First-principles data

We ran PBE0-D3(BJ)//ωB97X-D3(BJ) on the reactant complex of the gas-phase reaction MoO2Br2 + HOSiH2OSiH2OH → MoO2(OSiH2OSiH2OH)Br + HBr (singlet; path: proton relay through the neighboring OH; second reactant: a molecular model of a pair of neighbouring silanols; surface modeled: silica) (remark: not checked against measurements) and found that its enthalpy at 298 K relative to the separated reactants is -61.5 kJ/mol.

We ran PW6B95-D3(BJ)//ωB97X-D3(BJ) on the reactant-side complex on the gas-phase pathway from MoCl₅ + Si(OH)(CH₃)(OSiH₃)₂ to Mo(OSi(CH₃)(OSiH₃)₂)Cl₄ + HCl (doublet; second reactant: a molecular model of a silanol beside a methyl; surface modeled: a low-k organosilicate) (remark: not checked against measurements) and found that its enthalpy at 298 K relative to the separated reactants is -75.5 kJ/mol.

When the product complex for the gas-phase ligand-exchange reaction HfF₄ + AlCl₃ → HfClF₃ + AlCl₂F (singlet spin state) is calculated with r2SCAN-D4//ωB97X-D3(BJ) (remark: not checked against measurements), the enthalpy at 298 K relative to the separated reactants is -155.1 kJ/mol.

We ran ωB97M-V//ωB97X-D3(BJ) on the reactant complex of the gas-phase abstraction TiCl4 + SiCl3 → TiCl3 + SiCl4 (doublet) (remark: not checked against measurements) and found that its enthalpy at 298 K relative to the separated reactants is -15.0 kJ/mol.

We ran ωB97M-V//ωB97X-D3(BJ) on the product complex for the gas-phase silylation reaction Al(C₂H₅)₃ + Si₂H₆ → Al(C₂H₅)₂(SiH₃) + SiH₃CH₂CH₃ (singlet spin state) (remark: not checked against measurements) and found that its enthalpy at 298 K relative to the separated reactants is -37.5 kJ/mol.

We ran r2SCAN-D4//ωB97X-D3(BJ) on the reactant complex of the gas-phase insertion Al(CH3CH(CH3)O)(CH3)2 + SiH2 → Al(CH3CH(CH3)O)(SiH2CH3)(CH3) (singlet spin state) (remark: not checked against measurements) and found that its enthalpy at 298 K relative to the separated reactants is -80.5 kJ/mol.

We ran ωB97M-V//ωB97X-D3(BJ) on the reactant complex of the gas-phase ligand exchange MoOCl3 + BH3 → MoH(O)Cl2 + BH2Cl (doublet) (remark: not checked against measurements) and found that its enthalpy at 298 K relative to the separated reactants is -68.6 kJ/mol.

We ran ωB97M-V//ωB97X-D3(BJ) on the reactant complex of the gas-phase abstraction Ru(EtCp)2 + H → Ru(cyclo[C(CH2CH2)CHCHCHCH])(EtCp) + H2 (doublet) (remark: not checked against measurements) and found that its enthalpy at 298 K relative to the separated reactants is 0.3 kJ/mol.

We ran PW6B95-D3(BJ)//ωB97X-D3(BJ) on the product complex of the gas-phase reaction HfCl4 + Si(OSiH3)3 → HfCl3 + SiCl(OSiH3)3 (doublet; second reactant: a molecular model of an E′ centre, which is a threefold Si with an unpaired electron; surface modeled: silica) (remark: not checked against measurements; strong spin-orbit coupling is left out) and found that its enthalpy at 298 K relative to the separated reactants is -57.0 kJ/mol.

When the product complex of the gas-phase reaction CoCp2 + SiH(NH2)3 → CoHCp + Si(NH2)3(cyclo[CHCHCHCHCH]) (doublet; second reactant: a molecular model of a hydride on nitride; surface modeled: silicon nitride) is calculated with ωB97M-V//ωB97X-D3(BJ) (remark: not checked against measurements), the enthalpy at 298 K relative to the separated reactants is 48.1 kJ/mol.

When the reactant complex of the gas-phase reaction MoO2Br2 + SiH(OSiH3)3 → MoO2(Si(OSiH3)3)Br + HBr (singlet; second reactant: a molecular model of a hydride; surface modeled: silica) is calculated with PBE0-D3(BJ)//ωB97X-D3(BJ) (remark: not checked against measurements), the enthalpy at 298 K relative to the separated reactants is -28.7 kJ/mol.

We ran PW6B95-D3(BJ)//ωB97X-D3(BJ) on an intermediate of the gas-phase insertion HfF4 + SiH2 → Hf(SiH2F)F3 (singlet, with both the old and the new bonds) (remark: not checked against measurements) and found that its enthalpy at 298 K relative to the separated reactants is -123.5 kJ/mol.

When the reactant-side complex (gas-phase oxidative addition, CuI + SiH₂Cl₂ → Cu(SiH₂Cl)ClI) (singlet spin state) is calculated with PW6B95-D3(BJ)//ωB97X-D3(BJ) (remark: not checked against measurements), the enthalpy at 298 K relative to the separated reactants is -73.1 kJ/mol.

When the MoO₂Br₂···HCOOH precursor complex on the gas-phase protolysis pathway to MoO₂(HCOO)Br + HBr (singlet spin state) is calculated with ωB97M-V//ωB97X-D3(BJ) (remark: not checked against measurements), the enthalpy at 298 K relative to the separated reactants is -45.5 kJ/mol.

When the reactant complex of the gas-phase reaction Hf(CH3O)3Cp + C6H5OH → Hf(OC6H5)(CH3O)3 + CpH (singlet; second reactant: a molecular model of a phenolic hydroxyl; surface modeled: an oxidised carbon mask, or a resist) is calculated with PBE0-D3(BJ)//ωB97X-D3(BJ) (remark: not checked against measurements), the enthalpy at 298 K relative to the separated reactants is -40.7 kJ/mol.

When the reactant complex of the gas-phase oxidative addition IrCl3 + NH3 → IrH(NH2)Cl3 (triplet) is calculated with r2SCAN-D4//ωB97X-D3(BJ) (remark: not checked against measurements; strong spin-orbit coupling is left out), the enthalpy at 298 K relative to the separated reactants is -159.8 kJ/mol.

When the reactant complex of the gas-phase oxidative addition Ir(acac) + HI → IrH(acac)I (singlet; acac: acetylacetonate) is calculated with PBE0-D3(BJ)//ωB97X-D3(BJ) (remark: not checked against measurements), the enthalpy at 298 K relative to the separated reactants is -124.9 kJ/mol.

When the reactant-side complex (gas-phase oxidative addition, RhCl(PF₃)₂ + HI → RhHClI(PF₃)₂) (singlet spin state) is calculated with ωB97M-V//ωB97X-D3(BJ) (remark: not checked against measurements), the enthalpy at 298 K relative to the separated reactants is -79.6 kJ/mol.

We ran PBE0-D3(BJ)//ωB97X-D3(BJ) on the product complex of the gas-phase protolysis Ir(EtCp)(cod) + HI → Ir(cod)I + EtCpH (singlet; EtCpH: 1-ethylcyclopentadiene, cod: 1,5-cyclooctadiene) (remark: not checked against measurements) and found that its enthalpy at 298 K relative to the separated reactants is -59.4 kJ/mol.

When the reactant complex of the gas-phase abstraction Ru(cymene)(chd) + OH → Ru(cyclo[C(C(CH3)2)CHCHC(CH3)CHCH])(chd) + H2O (doublet; chd: 1,3-cyclohexadiene, cymene: p-cymene) is calculated with r2SCAN-D4//ωB97X-D3(BJ) (remark: not checked against measurements), the enthalpy at 298 K relative to the separated reactants is -147.8 kJ/mol.

We ran PBE0-D3(BJ)//ωB97X-D3(BJ) on the reactant complex of the gas-phase abstraction Cu(iPr-amd) + CH3 → Cu(CH3CH(CH3)NC(CH3)NC(CH3)CH3) + CH4 (doublet; iPr-amd: N,N'-diisopropylacetamidinate) (remark: not checked against measurements) and found that its enthalpy at 298 K relative to the separated reactants is -119.7 kJ/mol.

When the reactant complex of the gas-phase oxidative addition Rh(acac)(CO) + CH3CH2I → Rh(C2H5)(acac)I(CO) (singlet; acac: acetylacetonate) is calculated with PW6B95-D3(BJ)//ωB97X-D3(BJ) (remark: not checked against measurements), the enthalpy at 298 K relative to the separated reactants is -113.9 kJ/mol.

We ran ωB97M-V//ωB97X-D3(BJ) on the reactant complex of the gas-phase reaction Zr(N(CH3)2)4 + SiH3NHSiH3 → Zr(N(SiH3)2)(N(CH3)2)3 + HN(CH3)2 (singlet; second reactant: a molecular model of an imide bridge; surface modeled: silicon nitride) (remark: not checked against measurements) and found that its enthalpy at 298 K relative to the separated reactants is -42.1 kJ/mol.

We ran PBE0-D3(BJ)//ωB97X-D3(BJ) on an intermediate of the gas-phase oxidative addition Ru(C2H5)Cp(CO) + H2 → RuH2(C2H5)Cp(CO) (singlet, with both the old and the new bonds) (remark: not checked against measurements) and found that its enthalpy at 298 K relative to the separated reactants is -40.1 kJ/mol.

We ran ωB97M-V//ωB97X-D3(BJ) on the product complex for the gas-phase abstraction reaction NbF₅ + CH₃ → NbF₄ + CH₃F (doublet spin state) (remark: not checked against measurements) and found that its enthalpy at 298 K relative to the separated reactants is -2.0 kJ/mol.

When the entrance-channel complex of the gas-phase SiHCl₃ + AlI₃ → SiCl₃I + AlHI₂ exchange reaction (singlet spin state) is calculated with PW6B95-D3(BJ)//ωB97X-D3(BJ) (remark: not checked against measurements), the enthalpy at 298 K relative to the separated reactants is -32.6 kJ/mol.

We ran r2SCAN-D4//ωB97X-D3(BJ) on the reactant complex of the gas-phase abstraction Rh(acac)(cod) + OH → Rh(CH3C(O)CHC(CH2)O)(cod) + H2O (doublet; acac: acetylacetonate, cod: 1,5-cyclooctadiene) (remark: not checked against measurements) and found that its enthalpy at 298 K relative to the separated reactants is -151.2 kJ/mol.

When the reactant complex of the gas-phase protolysis InCl3 + HCOOH → In(HCOO)Cl2 + HCl (singlet) is calculated with PBE0-D3(BJ)//ωB97X-D3(BJ) (remark: not checked against measurements), the enthalpy at 298 K relative to the separated reactants is -96.5 kJ/mol.

When the product complex of the gas-phase ligand exchange Ir(MeCp)(chd) + Al(CH3)3 → Ir(CH3)(chd) + Al(MeCp)(CH3)2 (singlet; chd: 1,3-cyclohexadiene) is calculated with r2SCAN-D4//ωB97X-D3(BJ) (remark: not checked against measurements), the enthalpy at 298 K relative to the separated reactants is 2.1 kJ/mol.

When the product complex of the gas-phase abstraction Cu(acac)2 + OH → Cu(CH3C(O)CHC(CH2)O)(acac) + H2O (triplet; acac: acetylacetonate) is calculated with PW6B95-D3(BJ)//ωB97X-D3(BJ) (remark: not checked against measurements), the enthalpy at 298 K relative to the separated reactants is -125.8 kJ/mol.

When the reactant complex of the gas-phase protolysis HfF4 + HCOOH → Hf(HCOO)F3 + HF (singlet) is calculated with r2SCAN-D4//ωB97X-D3(BJ) (remark: not checked against measurements), the enthalpy at 298 K relative to the separated reactants is -98.2 kJ/mol.

We ran PW6B95-D3(BJ)//ωB97X-D3(BJ) on an intermediate of the gas-phase ligand exchange MoF5 + Al(CH3)3 → Mo(CH3)F4 + Al(CH3)2F (doublet, with both the old and the new bonds, off the path) (remark: not checked against measurements) and found that its enthalpy at 298 K relative to the separated reactants is -144.9 kJ/mol.